Simulation summary

DFT-HSE06 gives CaHfO3 in R3c a min. optical phonon freq. at Γ (imag. as negative) of 160.0 1/cm.